DFT results

Task: estimate the r²SCAN result for Ac4O2Se3F2 [P-3m1, no. 164].
Answer: mean Bader charge on actinium atoms 2.19 e, mean Bader charge on oxygen atoms -1.47 e, mean Bader charge on selenium atoms -1.37 e and mean Bader charge on fluorine atoms -0.86 e

Task: estimate the r²SCAN result for LaMnGe2 [P2_1/m, no. 11].
Answer: mean Bader charge on lanthanum atoms 1.51 e, mean Bader charge on manganese atoms 0.39 e and mean Bader charge on germanium atoms -0.95 e

Task: estimate the r²SCAN result for V4Mo5 [C2/m, no. 12].
Answer: mean Bader charge on vanadium atoms 0.63 e and mean Bader charge on molybdenum atoms -0.50 e

Task: estimate the r²SCAN result for CoSc2RhTe2 [Pm].
Answer: mean Bader charge on cobalt atoms -0.68 e, mean Bader charge on scandium atoms 1.52 e, mean Bader charge on rhodium atoms -1.06 e and mean Bader charge on tellurium atoms -0.64 e

Q: What does r²SCAN give for NbRuB [Pmma, no. 51]?
A: The mean Bader charge on niobium atoms is 1.41 e, the mean Bader charge on ruthenium atoms is -0.57 e and the mean Bader charge on boron atoms is -0.84 e.

Task: estimate the r²SCAN+rVV10 result for C22H18Cl2N2Pd [P-1, no. 2].
Answer: mean Bader charge on nitrogen atoms -1.27 e, mean Bader charge on hydrogen atoms 0.07 e, mean Bader charge on palladium atoms 0.73 e, mean Bader charge on carbon atoms 0.07 e and mean Bader charge on chlorine atoms -0.57 e

Task: estimate the r²SCAN result for Ca6Ge2N [P2_1/c, no. 14].
Answer: mean Bader charge on calcium atoms 1.30 e, mean Bader charge on germanium atoms -2.61 e and mean Bader charge on nitrogen atoms -2.05 e

Q: What does r²SCAN give for K2NpIr3O12 [R-3m, no. 166]?
A: The mean Bader charge on potassium atoms is 0.92 e, the mean Bader charge on neptunium atoms is 2.82 e, the mean Bader charge on iridium atoms is 2.22 e and the mean Bader charge on oxygen atoms is -0.94 e.

Q: What does r²SCAN+rVV10 give for MgB12H12 [Cc, no. 9]?
A: The mean Bader charge on magnesium atoms is 1.77 e, the mean Bader charge on boron atoms is 0.50 e and the mean Bader charge on hydrogen atoms is -0.64 e.

Q: What does r²SCAN+rVV10 give for La5In2Se2 [Cmce, no. 64]?
A: The mean Bader charge on lanthanum atoms is 1.22 e, the mean Bader charge on indium atoms is -1.52 e and the mean Bader charge on selenium atoms is -1.53 e.

Q: What does r²SCAN+rVV10 give for PBr5 [Pbcm, no. 57]?
A: The mean Bader charge on phosphorus atoms is 1.09 e and the mean Bader charge on bromine atoms is -0.22 e.

Q: What does r²SCAN+rVV10 give for Ag2Te2Se5 [Ima2, no. 46]?
A: The mean Bader charge on silver atoms is 0.34 e, the mean Bader charge on tellurium atoms is 0.80 e and the mean Bader charge on selenium atoms is -0.45 e.

Task: estimate the r²SCAN result for Y2PdSn [P21/m].
Answer: mean Bader charge on yttrium atoms 1.66 e, mean Bader charge on palladium atoms -1.75 e and mean Bader charge on tin atoms -1.57 e

Task: estimate the r²SCAN result for ordered Ta1.5Nb0.5Ru [Cmmm, no. 65].
Answer: mean Bader charge on tantalum atoms 0.83 e, mean Bader charge on niobium atoms 0.14 e and mean Bader charge on ruthenium atoms -1.32 e

Q: What does r²SCAN give for Mn3Zn7 [C2/m, no. 12]?
A: The mean Bader charge on manganese atoms is 0.42 e and the mean Bader charge on zinc atoms is -0.18 e.

Q: What does r²SCAN+rVV10 give for B8P4Br6 [P-1, no. 2]?
A: The mean Bader charge on boron atoms is 0.47 e, the mean Bader charge on phosphorus atoms is -0.04 e and the mean Bader charge on bromine atoms is -0.60 e.